DFT (PBE) predicts that PbZrO3 in Amm2 (+2% uniaxial strain along [010], other dimensions held) has a CBM effective mass of 0.37 mₑ.
DFT (PBEsol) gives YTaO4 in P-4m2 (remark: doubtful) a CBM effective mass of 0.65 mₑ.
DFT (PBEsol) predicts that InGa2P2As in P3m1 has a CBM effective mass of 0.06 mₑ.
DFT (PBEsol) gives a nanosheet of O3 Pb1 Se1 a CBM effective mass of 1.07 mₑ.
DFT (r2SCAN) predicts that Na4Mg2SeS3 in P1 has a CBM effective mass of 0.31 mₑ.
AM05 predicts that K1 Li1 N2 Sn1 in P$\bar{4}$m2 has a CBM effective mass of 0.22 mₑ.
DFT-LDA gives Al2 Ga1 In2 N8 Y3 in Cm (uniaxial strain ∥ [100]: +1.2%) a CBM effective mass of 0.51 mₑ.
DFT-LDA predicts that As1 Cl1 F4 Sn4 in Cm has a CBM effective mass of 0.61 mₑ.
DFT (PBEsol) gives Bi1 Li1 O6 W1 in Imma a CBM effective mass of 0.82 mₑ.
DFT (PBEsol) predicts that Al2 Ga1 N6 Sc2 Y1 in C2 (at p = 4 GPa) has a CBM effective mass of 0.39 mₑ.
DFT (PBEsol) gives As1 I1 Mg2 in P3m1 a CBM effective mass of 0.13 mₑ.
DFT (PBEsol) predicts that Mo1 O9 W2 in Cmmm (remark: doubtful: the gap is so narrow that the bands may be inverted) has a CBM effective mass of 0.22 mₑ.
PBE+D3(BJ) predicts that Br1 In2 P1 in R3m has a CBM effective mass of 0.19 mₑ.
DFT-LDA predicts that O7 Sc1 Si2 Y1 in C2 (using the ScInSi$_{2}$O$_{7}$ cell parameters) has a CBM effective mass of 1.86 mₑ.
optB88-vdW predicts that wurtzite MgTe in P6$_{3}$mc ((0001) biaxial strain, ε = -0.75%) has a CBM effective mass of 0.18 mₑ.
GLLB-SC gives GeBi3SbTe7 in P3m1 (at 2 GPa) a CBM effective mass of 0.13 mₑ.